First-principles data

Task: estimate the DD-PBE0 on HSE06 geometries result for interstitial Co in diamond-cubic Ge in Fd-3m (at the measured lattice, charge +1, spin 1, about Td symmetry, nucleus: Ge with 4 Ge at 2.45 to 2.49 Å and 1 Co at 2.53 Å, 2.53 Å from the atom with the most spin, mean of 4 alike) (remark: the isotropic part lacks core polarization).
Answer: isotropic ⁷³Ge hyperfine constant -1.49 MHz and ⁷³Ge dipolar hyperfine constant T (A∥ = a$_{iso}$ + 2T) 0.60 MHz